First-principles data

transition-state theory on rev-vdW-DF2//r2SCAN+rVV10 predicts that the reaction [C7H17NO2Si]H* + Hf(NMe2)4 → [C7H17NO2Si]Hf(NMe2)3* + HNMe2 (Hf(NMe2)4 = tetrakis(dimethylamido)hafnium) at a full inhibitor layer of (3-aminopropyl)triethoxysilane (bound by APTES + H* → SiC7H18NO2* + C2H6O; 1.7 per nm²), less one molecule per cell, on amorphous HfO2 surface bearing 6.7 OH groups per nm² (1.19 nm² cell, gas at 10 Pa) (remark: not checked against measurements; one patch of a glass that a learned potential made; the reference layer relaxed to a lower form; with estimated vibrations) has a log10 of the net turnover frequency in s⁻¹ at 150 °C, neglecting competing reactions of -11.0, a log10 of the net turnover frequency in s⁻¹ at 250 °C, neglecting competing reactions of -10.0 and a log10 of the net turnover frequency in s⁻¹ at 350 °C, neglecting competing reactions of -9.2. transition-state theory on optB88-vdW//r2SCAN+rVV10 gives the reaction O-H* + Si(NCO)4 → O-Si(NCO)3* + HNCO at a full inhibitor layer of (dimethylamino)trimethylsilane (bound by SiMe3(NMe2) + H* → SiC3H9* + C2H7N; 2.8 per nm²), less one molecule per cell, on amorphous SiO2 with 4.1 OH per nm² (1.45 nm² cell, gas at 10 Pa) (remark: not checked against measurements; one patch of a glass that a learned potential made; the slab has a lower form; with estimated vibrations) a log10 of the net turnover frequency in s⁻¹ at 150 °C, neglecting competing reactions of -8.6, a log10 of the net turnover frequency in s⁻¹ at 250 °C, neglecting competing reactions of -7.5 and a log10 of the net turnover frequency in s⁻¹ at 350 °C, neglecting competing reactions of -6.7. transition-state theory on rev-vdW-DF2//r2SCAN+rVV10 predicts that the reaction [C2H6N]* + Ru(acac)2(CO)2 → [C2H6N]Ru(acac)2(CO)* + CO (Ru(acac)2(CO)2 = bis(acetylacetonato)dicarbonylruthenium) at a full inhibitor layer of bis(dimethylamino)dimethylsilane (bound by SiMe2(NMe2)2 → SiC4H12N* + C2H6N*; 1.1 per nm²) on clean (100)-oriented TiN surface (1.78 nm² cell, gas at 10 Pa) (remark: not checked against measurements; a structure isn't fully relaxed; from a constrained structure, not a true saddle; the true top may be higher; with estimated vibrations) has a log10 of the net turnover frequency in s⁻¹ at 150 °C, neglecting competing reactions of -24.4, a log10 of the net turnover frequency in s⁻¹ at 250 °C, neglecting competing reactions of -20.8 and a log10 of the net turnover frequency in s⁻¹ at 350 °C, neglecting competing reactions of -18.2. transition-state theory on optB88-vdW//r2SCAN+rVV10 predicts that the reaction SiH2(NEt2)2 → C8H21N2Si* + H* (by C-H scission; SiH2(NEt2)2 = bis(diethylamino)silane) at a full inhibitor layer of butanethiol (bound by BuSH → C4H9S* + ½ H2; 5.7 per nm²) on bare ruthenium(0001) (1.57 nm² cell, gas at 10 Pa) (remark: not checked against measurements; a higher saddle may lie on the way; an unconfirmed saddle; assumes that the H is carried off; the inhibitors move aside, over an unknown barrier; with estimated vibrations) has a log10 of the net turnover frequency in s⁻¹ at 150 °C, neglecting competing reactions of -31.0, a log10 of the net turnover frequency in s⁻¹ at 250 °C, neglecting competing reactions of -25.8 and a log10 of the net turnover frequency in s⁻¹ at 350 °C, neglecting competing reactions of -22.2. transition-state theory on optB88-vdW//r2SCAN+rVV10 gives the reaction [C11H19O2]* + Ru(tmm)(CO)3 → [C11H19O2]Ru(tmm)(CO)2* + CO (Ru(tmm)(CO)3 = tricarbonyl(trimethylenemethane)ruthenium) at a full inhibitor layer of 2,2,6,6-tetramethyl-3,5-heptanedione (enol) (bound by Hthd → C11H19O2* + ½ H2; 1.3 per nm²) on bare copper(111) (1.48 nm² cell, gas at 10 Pa) (remark: not checked against measurements; from a constrained structure, not a true saddle; with estimated vibrations) a log10 of the net turnover frequency in s⁻¹ at 150 °C, neglecting competing reactions of -17.2, a log10 of the net turnover frequency in s⁻¹ at 250 °C, neglecting competing reactions of -14.1 and a log10 of the net turnover frequency in s⁻¹ at 350 °C, neglecting competing reactions of -12.0. transition-state theory on optB88-vdW//r2SCAN+rVV10 predicts that the reaction C6H18NSi2* → CH2* + C5H16NSi2* at a full inhibitor layer of hexamethyldisilazane (bound by SiMe3(NHSiMe3) → Si2C6H18N* + ½ H2; 2.0 per nm²) on bare tungsten(110) (1.48 nm² cell) (remark: r2SCAN+rVV10 missed its lab check on layers' densities and losses; faster ways of decomposing weren't searched; some of the layer's molecules broke further as it was packed; the product can fall back, so it assumes a further step that takes 1 s; the products may lie far above their lowest places; with estimated vibrations) has a log10 of the net turnover frequency in s⁻¹ at 150 °C, neglecting competing reactions of -0.3, a log10 of the net turnover frequency in s⁻¹ at 250 °C, neglecting competing reactions of -0.4, a log10 of the net turnover frequency in s⁻¹ at 350 °C, neglecting competing reactions of -0.4 and a log10 of the net turnover frequency in s⁻¹ at 450 °C, neglecting competing reactions of -0.5.